Calculated properties

formula	case	functional	remark	IR intensity per cell summed over both in-plane directions [km/mol]
low-cristobalite SiO2(101) (single-silanol coverage: 4.9 nm⁻²)	band of the symmetric N-C stretch of CH3 bonded to N (mixed with the rock of CH3 bonded to N; Si-N stretch of N bonded to two C and Si; the higher in wavenumber of 2 such; one mode per cell) at the reacting site after the step O-H* + SiMe2(NMe2)2 → O-SiMe(NMe2)2* + CH4, cell covering 1.6 square nanometres	DFT (PBEsol)	not checked against measurements; the product may have lower forms; rough, from few k-points	96